Task: estimate the r2SCAN result for InAlP2 (space group P-4m2) in which Mg replaces 6.25% of the Al atoms (6.8×10²⁰ cm⁻³) (long-range-ordered alloy, regularly spaced neutral dopants, constrained to the pristine r2SCAN cell) (remark: not checked against measurements).
Answer: mean linear lattice strain if the cell were freed 0.183 %, lattice strain along c if the cell were freed 0.239 %, lattice strain perpendicular to c if the cell were freed 0.155 %, linear lattice strain per dopant density 2.69 Å³ and calculated change in the band gap from the dopants' lattice strain alone 0.007 eV

Q: What does HSE06 ΔSCF on r²SCAN geometries give for a Zn atom (neighbours O at 1.97, 2.02 and 2.12 Å; H at 1.61 Å; nearest metal Ga at 2.86 Å; 1.61 Å from the defect) at an O vacancy holding two H (charge 0; as two H on metals; the missing O was bonded to 1 Ga and 3 Zn; nearest metals Zn at 1.7 Å, Zn at 2.0 Å, Ga at 2.3 Å, Zn at 2.9 Å and Ga at 3.2 Å) in a-In–Ga–Zn–O with cation ratio In:Ga:Zn = 1:3:2 (remark: not checked against measurements; a learned potential made the glass)?
A: The core-level Zn 2p binding-energy shift (relative to its element's mean in the defect-free film) is 0.67 eV.

Q: What does r²SCAN+rVV10 give for the band of the bend of OH bonded to Si (mixed with the Si-O stretch of OH bonded to Si; motion of the slab's own bonds; the lower in wavenumber of 2 such; 2 modes per cell) at the reacting site after the step O-SiMe3* + MoO2Cl2 → O-MoO2Cl* + SiMe3Cl (earlier: SiMe3(NMe2) binds at O-H and loses NMe2 as HNMe2) on hydroxylated α-cristobalite SiO2(101) (single silanols, 4.9 OH/nm²) (cell area 1.6 nm²) (remark: such values missed their lab check in r2SCAN+rVV10; the product may have lower forms; less sure, as it couples to atoms that were held)?
A: The harmonic wavenumber (intensity-weighted mean) is 863 cm-1.

Task: estimate the PBEsol on HSE06 geometries result for the Si–N complex (Si_{Y}–N_{O}) in cubic yttrium(III) oxide [Ia-3] (charge -1, spin 1/2, on the Y site with 6 O at a mean 2.28 Å, about C1 symmetry, nucleus: O with 4 Y at 2.21 to 2.30 Å, 4.17 Å from the atom with the most spin) (remark: this charge is never the stable one; the sign means little, as η is near 1).
Answer: quadrupole coupling eQVzz/h of ¹⁷O 0.83 MHz

Q: What does r²SCAN with HSE06 band edges give for interstitial N in GaAl3P4 [P-43m] (an ordered alloy, in the growth that favours it most, with chemical potentials relative to the elements of -1.76 eV for N) (remark: a lower state may be missing; not checked against measurements)?
A: The formation energy with Fermi level at valence band top (charge +2) is 2.95 eV, the formation energy with Fermi level at valence band top (charge +1) is 2.99 eV, the formation energy with Fermi level at valence band top (charge 0) is 3.40 eV, the formation energy with Fermi level at valence band top (charge -1) is 4.94 eV, the formation energy with Fermi level at valence band top (charge -3) is 10.35 eV and the formation energy with Fermi level in mid gap is 3.40 eV.

Task: estimate the LAK on r²SCAN geometries result for an O atom (bonded to 4 In; 3.23 Å from the defect) at interstitial H (charge +1; as a hydroxyl; nearest metals In at 2.5 Å, Ga at 2.5 Å, Zn at 2.9 Å, In at 2.9 Å and In at 3.1 Å) in a-In–Ga–Zn–O with cation ratio In:Ga:Zn = 5:1:3 (remark: such values missed their lab check; a learned potential made the glass; includes a lasting rearrangement of the glass).
Answer: quadrupole coupling C_Q of ¹⁷O 2.74 MHz

Task: estimate the r²SCAN with half a core hole result for an O atom (neighbours In at 2.05 Å (which has 4 O), In at 2.07 Å (5 O), In at 2.11 Å (5 O); 2.75 Å from the defect) at an O vacancy (charge 0; the missing O was bonded to 3 In; nearest metals In at 1.9 Å, In at 2.5 Å, In at 2.5 Å, In at 3.1 Å and In at 3.3 Å) in indium zinc oxide (amorphous, 5 In per 1 Zn) (broadening width 1 eV, energies corrected to reproduce the experimental peak in ZnO) (remark: not checked against measurements; a learned potential made the glass; it may ionize in a larger cell).
Answer: peak cross-section of the O K-edge absorption (1st of 5 peaks) 0.80 Mb, peak cross-section of the O K-edge absorption (2nd of 5 peaks) 1.00 Mb, peak cross-section of the O K-edge absorption (3rd of 5 peaks) 0.75 Mb, peak cross-section of the O K-edge absorption (4th of 5 peaks) 0.76 Mb and peak cross-section of the O K-edge absorption (5th of 5 peaks) 0.40 Mb

Q: What does rev-vdW-DF2 give for the dissociation of SiH3Cl* into SiH3* and Cl* on the Si-terminated TaSi2(10-12) surface precovered with 11.8 Si atoms/nm² (surface cell area 1.53 nm²) (remark: not checked against measurements)?
A: The reaction energy (each species adsorbed separately) is -1.08 eV.

Q: What does rev-vdW-DF2//r²SCAN+rVV10 give for N2O adsorption on chlorinated monoclinic HfO2(-111) bearing 2.3 μ1-Cl and 6.9 μ2-Cl per nm² (intact molecule, surface coverage 0.76 nm^-2) (remark: not checked against measurements)?
A: The adsorption energy (negative if bound) is -0.19 eV.

Task: estimate the transition-state theory on r²SCAN+rVV10 with PBEsol's prefactor result for a palladium adatom on molybdenum (100) (remark: this method missed its lab check on barriers; probably depends on the cell's size; the slab's magnetism may be an artefact; the prefactor is assumed, and may be tenfold off).
Answer: rate per path of exchange with a surface atom (25 °C) 4.7e-07 s⁻¹, rate per path of exchange with a surface atom (100 °C) 0.0027 s⁻¹, rate per path of exchange with a surface atom (250 °C) 54 s⁻¹ and rate per path of exchange with a surface atom (400 °C) 13000 s⁻¹

Task: estimate the HSE06 on r²SCAN+rVV10 geometries result for orthorhombic Pca2_1 HfO2:La (6.25% of cation sites) with compensating vacancies on 1.56% and additional uncompensated vacancies on 1.56% of the O sites (zero stress, single Hf30La2O62 SQS cell, homogeneous polarization switching with polar and spacer layers interchanged) (remark: not checked against measurements; an electronic state is unsure).
Answer: switching barrier 71.4 meV per formula unit

Task: estimate the HSE06 result for Ti on Cd's site in zinc-blende CdTe [F-43m] (in its lowest form at each charge) (remark: not checked against measurements).
Answer: transition level above the valence band top at a hydrostatic volume change of -1.5% (+1/0) 0.722 eV, transition level above the valence band top at a hydrostatic volume change of +1.5% (+1/0) 0.729 eV, transition level above the valence band top at -2% biaxial strain in the (001) plane in the most favourable orientation (+1/0) 0.685 eV, transition level above the valence band top at +2% biaxial strain in the (001) plane in the most favourable orientation (+1/0) 0.648 eV, transition level above the valence band top at -1% strain under uniaxial stress along [110] in the most favourable orientation (+1/0) 0.689 eV and transition level above the valence band top at +1% strain under uniaxial stress along [110] in the most favourable orientation (+1/0) 0.705 eV

Task: estimate the PBEsol on r²SCAN geometries result for the recoil ejection of Si(SiH)F2 from the surface of H-passivated Si(111) (initially one H per top-layer Si) with HF added at a coverage of 1.7 nm⁻² (center-of-mass impulse on Si(SiH)F2 along the outward normal, with its Si atom 2.98 Å below the highest atom and 3 Si-Si bonds to the substrate, cell area 1.15 nm², T = 0 K) (remark: the same calculation in r2SCAN missed its lab check on differences between elements' cohesive energies).
Answer: frozen-atom removal energy (to take neutral Si(SiH)F2 far away with every atom frozen) 6.96 eV

Task: estimate the DD-r²SCAN result for F on O's site in wurtzite BeO [P63mc] (net spin 1 μB at charge -2 and 0 μB at charge -3, in a metastable form at charge -3) (remark: one charge is never the lowest (negative U); such values missed their lab check).
Answer: vertical photoionization energy (electron release from charge -3) 3.24 eV and vertical emission energy if radiative (hole capture at charge -3) 8.47 eV

Task: estimate the r2SCAN result for a Ga atom (bonded to 4 O at 1.78 to 1.89 Å) in amorphous Ga-Zn oxide (Ga:Zn = 5:1) (defect-free, quenched sample 5) (remark: such values missed their lab check; a learned potential made the glass).
Answer: quadrupole coupling C_Q of ⁷¹Ga -22.4 MHz and field-gradient asymmetry η 0.32

Q: What does harmonic transition-state theory on r²SCAN+rVV10//rev-vdW-DF2 give for the reaction Al(C2H5)2(acac)* → Al(C2H5)2* + acac* on Al/Cu-terminated η2-CuAl(001) (axes b < c < a) (acac: acetylacetonate) (remark: the same calculation in rev-vdW-DF2 missed its lab check on barriers; no saddle, and the path may rise further)?
A: The log10 of the forward rate constant in s⁻¹ (200 °C) is -1.2, the log10 of the forward rate constant in s⁻¹ (300 °C) is 1.5, the log10 of the forward rate constant in s⁻¹ (400 °C) is 3.4, the log10 of the backward rate constant in s⁻¹ (300 °C, per site at unit coverages) is 6.4 and the log10 of the reaction probability per collision from the gas (300 °C) is 0.0.

Task: estimate the rev-vdW-DF2 result for the dissociation of adsorbed SiH3I into adsorbed SiH3 and I on the Co/Si-terminated CoSi2(110) surface (remark: it probably has a faster way to split).
Answer: Si-I distance in the transition state (breaking bond) 3.18 Å, magnitude of the transition state's imaginary frequency (rigid slab) 38 cm-1, net Bader charge on the adsorbate in the transition state -0.19 e and zero-point correction to the forward barrier 0.00 eV

Task: estimate the PBEsol on HSE06 geometries result for interstitial N (N_{i}) in cubic indium sesquioxide (charge +2, spin 1/2, about C1 symmetry, nucleus: In with 5 O at 2.08 to 2.20 Å, 3.49 Å from the atom with the most spin) (remark: the isotropic part lacks core polarization).
Answer: isotropic ¹¹⁵In hyperfine coupling a 27.1 MHz and axial ¹¹⁵In hyperfine coupling b (A∥ = a + 2b) 2.09 MHz

Q: What does DD-PBE0 on HSE06 geometries give for the N–Hf complex (N_{O}–Hf_{Ge}) in hexagonal germanium oxide (charge +1, spin 1, about C1 symmetry, nucleus: O with 1 Ge at 1.74 Å and 1 Hf at 1.92 Å, 2.76 Å from the atom with the most spin)?
A: The isotropic ¹⁷O hyperfine coupling a is -6.25 MHz, the axial ¹⁷O hyperfine coupling b (A∥ = a + 2b) is -2.96 MHz, the quadrupole coupling eQVzz/h of ¹⁷O is -4.94 MHz and the net spin on the atom (in its Voronoi cell) is 0.033 electrons.

Q: What does r²SCAN with half a core hole give for an O atom (neighbours Ga at 2.03 Å (which has 5 O), In at 2.11 Å (6 O), In at 2.16 Å (6 O)) in amorphous In-Ga-Zn oxide (In:Ga:Zn = 10:1:1) (defect-free, quenched sample 6, rearranged to a lower form, 1 eV broadening, energy scale calibrated to ZnO's measured peak) (remark: such values missed their lab check; a learned potential made the glass)?
A: The onset of the O K-edge absorption (where the cross-section reaches 0.25 Mb) is 531.19 eV, the centroid of the O K-edge absorption (over 528 to 548 eV) is 538.45 eV, the peak energy of the O K-edge absorption (1st of 5 peaks) is 533.4 eV, the peak energy of the O K-edge absorption (2nd of 5 peaks) is 536.3 eV, the peak energy of the O K-edge absorption (3rd of 5 peaks) is 539.6 eV and the peak energy of the O K-edge absorption (4th of 5 peaks) is 542.4 eV.

Q: What does LDA give for Sn-substituted Pca2₁ HfO2, 6.25% of cation sites (in-plane lattice fixed to the polar phase's (111) plane at 0% biaxial strain, most stable orientation of this phase, one Hf30Sn2O64 special quasirandom structure) (remark: not checked against measurements)?
A: The shortest edge of the pseudocubic cell is 4.974 Å, the middle edge of the pseudocubic cell is 4.998 Å and the longest edge of the pseudocubic cell is 5.188 Å.

Task: estimate the r²SCAN+rVV10 result for the band of the bend of CH bonded to two C and Ru (mixed with the bend of OH bonded to two Ir; the 7th highest in wavenumber of 7 such; one mode per cell) at the reacting site after the step RuCp2 → C10H9Ru* + H* (RuCp2 dissociates at a C-H bond of a ring) on Ir(111), with a quarter layer of O in fcc hollows (2×2) (1.0 nm² cell) (remark: the product may have lower forms).
Answer: share of the named motion in the band 64 %

Task: estimate the DD-PBE0 on r²SCAN geometries result for an isolated Ga atom dissolved in a-SiO2 (OH:Si = 1:6) (total charge +2, EF halfway between the band edges, sample mean over cells with the metal at each cell's lowest-energy site) (remark: not checked against measurements; the glass is a bond-switching model).
Answer: solution energy (against a free Ga atom) -0.50 eV

Q: What does r2SCAN give for Sr incorporated on the Ga sublattice (Sr_{Ga}) in monoclinic gallia (6-fold O-coordinated Ga site, mean distance 2.00 Å, total magnetic moment 1 μB for q = +2 and 2 μB for q = +1) (remark: the same atoms are lower as another defect; the spin is unsure; may be a broken-symmetry spin state; one charge would lose its carrier to a band)?
A: The mass-weighted displacement ΔQ between the charge states (+2/+1) is 2.00 amu^½ Å and the largest displacement of an atom between the charge states (+2/+1) is 0.20 Å.